Computed values

Q: What does DFT (PBEsol) give for a neutral C monovacancy (V_C) in Ge5C [P-3m1] (supercell of 36 atoms)?
A: The calculated ε(lowest unoccupied) − ε(highest occupied) is 0.000 eV.

Q: What does HSE06 hybrid DFT give for a neutral O vacancy (next to 1 Cu and 1 Ru) in Ba3RuCu2O9 [P-3m1] (30-atom cell) (remark: doubtful: the run may have ended in a false, metastable or unconverged electronic or spin state)?
A: The net spin magnetic moment per cell is 5.49 μ_B and the largest atomic spin magnetic moment is 1.834 μ_B.

Q: What does SG4 give for Bi replacing Ge (Bi_Ge) (site 1 of 3) in Cu4La2Ge3As [P4mm] (1 of 9 replaced) (remark: doubtful: it includes the strain energy of another functional's geometry)?
A: The energy of substitution is 1.13 eV.

Task: estimate the rSCAN result for Mo replacing Sn (Mo_Sn) in tetragonal rutile SnO2 (1 of 8 replaced).
Answer: net spin magnetic moment per cell 1.969 μ_B and largest atomic spin magnetic moment 1.671 μ_B

Task: estimate the DFT (PBEsol) result for Nb replacing Ti (Nb_Ti) in Ti2Ta3C5 [R-3m] (25% Nb doping).
Answer: electronic density of states near the Fermi level (within about 0.4 eV) 0.300 states/eV per atom

Task: estimate the r2SCAN meta-GGA result for a (100) thin film of Zn5Ag4 (thickness ≈ 8 Å, indexed as {110} in the underlying cubic cell, Au substituted for the outermost Ag).
Answer: calculated VBM–CBM gap 0.00 eV

Task: estimate the HSE06 hybrid DFT result for the (100) Sn2IrRhBa surface [I-4m2] (film thickness 4.4 Å) (remark: doubtful: it includes the strain energy of another functional's geometry).
Answer: E_surf 0.99 J/m^2

Task: estimate the HISS result for the neutral Al self-interstitial (Al_i) in AlPt4La2Si3 [C222] (supercell of 30 atoms).
Answer: electronic density of states near the Fermi level (within about 0.4 eV) 0.323 states/eV per atom